## Al3Ni (space group Pnma), randomly placed Ni atoms on Al sites, 6.2 per 100 lattice sites, or 8% of the Al sites
PBEsol results
remark: the lattice partly rebuilt itself on relaxing; a cell changed shape, which a film might not allow
typical distance from Ni to the nearest Ni: 2.61 Å
typical distance from Ni to the nearest Al: 2.38 Å
typical distance from Al to the nearest Al: 2.68 Å

## cubic NiSi2 (nickel disilicide) (space group No. 225), random substitution of nickel by silicon, Ni-site fraction 9%, overall site fraction 2.9/100
PBEsol results
typical distance from Ni to the nearest Ni: 3.78 Å
typical distance from Ni to the nearest Si: 2.32 Å
typical distance from Si to the nearest Si: 2.62 Å

## orthorhombic NiSi (nickel monosilicide) (space group No. 62), random substitution of nickel by silicon, Ni-site fraction 24%, overall site fraction 12.0/100
PBEsol results
remark: many defects may have changed form on relaxing; a cell changed shape, which a film might not allow
typical distance from Ni to the nearest Ni: 2.41 Å
typical distance from Ni to the nearest Si: 2.26 Å
typical distance from Si to the nearest Si: 2.48 Å

## cubic NiAl (nickel monoaluminide) (space group No. 221), random substitution of nickel by aluminum, Ni-site fraction 24%, overall site fraction 11.8/100
PBEsol results
remark: a cell changed shape, which a film might not allow
typical distance from Ni to the nearest Ni: 2.78 Å
typical distance from Ni to the nearest Al: 2.44 Å
typical distance from Al to the nearest Al: 2.63 Å